First-principles data

Q: What does r2SCAN+rVV10 on rev-vdW-DF2 geometries give for an ordered monolayer of the carboxylic acid C9H18O2 (R-COOH → RCOO* + ½ H2, R = octyl) on bare WC(0001), ending in W (remark: this kind of calculation missed its lab check; at one density or more, a carboxylate has bent over, and binds through its carbon too)?
A: The packing density with the lowest energy per molecule (out of 3.9, 4.55 and 5.47) is 5.47 molecules/nm².

Q: What does r2SCAN+rVV10 on rev-vdW-DF2 geometries give for an ordered monolayer of the thiol C12H23F3S (R-SH → RS* + H*, R = 12,12,12-trifluorododecyl, H* on a surface anion) on pristine α-Al2O3(0001) (remark: this kind of calculation missed its lab check; at one density or more, protons moved, so the layer isn't quite the equation's product; at one density or more, includes a rearrangement of the surface; at one density or more, a surface atom has sunk, which raises the work function, and another form may be as low)?
A: The packing density with the lowest energy per molecule (out of 2.56, 3.41 and 3.83) is 3.83 molecules/nm².

Task: estimate the rev-vdW-DF2 result for an ordered monolayer of the phosphonic acid C18H39O3P (R-PO(OH)2 → RPO3* + H2, R = octadecyl) on clean Ag(111) (remark: this kind of calculation missed its lab check).
Answer: packing density with the lowest energy per molecule (out of 3.47, 3.97 and 4.63) 3.47 molecules/nm²

Q: What does rev-vdW-DF2 give for an ordered monolayer of the phosphonic acid C12H24F3O3P (R-PO(OH)2 → RPO3H* + H*, R = 12,12,12-trifluorododecyl, H* on a surface anion) on bare monoclinic ZrO2(-111) (remark: this kind of calculation missed its lab check; at one density or more, a proton has passed between the heads, so the equation gives their average form; at one density or more, protons moved, so the layer isn't quite the equation's product)?
A: The packing density with the lowest energy per molecule (out of 2.25 and 4.51) is 2.25 molecules/nm².

Task: estimate the optB88-vdW on rev-vdW-DF2 geometries result for an ordered monolayer of the phosphonic acid C12H27O3P (R-PO(OH)2 → RPO3* + H2, R = dodecyl) on clean Rh(111) (remark: this kind of calculation missed its lab check).
Answer: packing density with the lowest energy per molecule (out of 3.22, 4.02 and 4.6) 4.02 molecules/nm²

Q: What does rev-vdW-DF2 give for an ordered monolayer of the amine C4H11N (R-NH2 → RNH2*, R = butyl) on clean Ti(0001) (remark: this kind of calculation missed its lab check; r2SCAN+rVV10's magnetism here may be an artefact; at one density or more, without spin, though the layer may be magnetic)?
A: The packing density with the lowest energy per molecule (out of 3.85, 4.49 and 5.39) is 3.85 molecules/nm².

Task: estimate the BEEF-vdW on rev-vdW-DF2 geometries result for an ordered monolayer of the phosphonic acid C10H6F17O3P (R-PO(OH)2 → RPO3H* + H*, R = 1H,1H,2H,2H-perfluorodecyl, H* on a surface anion) on bare rutile SnO2(110) (remark: this kind of calculation missed its lab check; sensitive to the slab's thickness; at one density or more, a proton has passed between the heads, so the equation gives their average form; at one density or more, protons moved, so the layer isn't quite the equation's product).
Answer: packing density with the lowest energy per molecule (out of 1.86, 2.33 and 3.11) 2.33 molecules/nm²

Q: What does optB88-vdW on rev-vdW-DF2 geometries give for an ordered monolayer of the phosphonic acid C4H11O3P (R-PO(OH)2 → RPO3H* + H*, R = butyl, H* on a surface anion) on bare (10-10) surface of GaN (remark: this kind of calculation missed its lab check; at one density or more, protons moved, so the layer isn't quite the equation's product)?
A: The packing density with the lowest energy per molecule (out of 2.43, 3.04 and 4.06) is 3.04 molecules/nm².

Task: estimate the rev-vdW-DF2 result for an ordered monolayer of the alkyne C8H6 (R-C≡CH → RCC* + ½ H2, R = phenyl) on clean Cu(100) (remark: this kind of calculation missed its lab check).
Answer: packing density with the lowest energy per molecule (out of 3.94, 4.51 and 5.26) 3.94 molecules/nm²

Task: estimate the BEEF-vdW on rev-vdW-DF2 geometries result for an ordered monolayer of the phosphonic acid C6H7O3P (R-PO(OH)2 → RPO3* + H2, R = phenyl) on clean Pt(111) (remark: this kind of calculation missed its lab check).
Answer: packing density with the lowest energy per molecule (out of 3.75, 4.28 and 5) 3.75 molecules/nm²

Q: What does r2SCAN+rVV10 on rev-vdW-DF2 geometries give for an ordered monolayer of the carboxylic acid C12H25NO2 (R-COOH → RCOO* + ½ H2, R = 11-aminoundecyl) on clean Ta(110) (remark: this kind of calculation missed its lab check; at one density or more, a carboxylate has bent over, and binds through its carbon too)?
A: The packing density with the lowest energy per molecule (out of 3.72, 4.35 and 5.21) is 3.72 molecules/nm².

Q: What does BEEF-vdW on rev-vdW-DF2 geometries give for an ordered monolayer of C6H6O (R-OH → RO* + H*, R = phenyl, H* on a surface anion) on bare AlN(10-10) (remark: this kind of calculation missed its lab check)?
A: The packing density with the lowest energy per molecule (out of 2.59, 3.24 and 4.32) is 3.24 molecules/nm².